First-principles data

- Sn3GeSe4 [Cmc21]: HSE06 (remark: doubtful: it includes the strain energy of another functional's geometry) mixing enthalpy with respect to Pnma SnSe and Pnma GeSe 2.082 meV per atom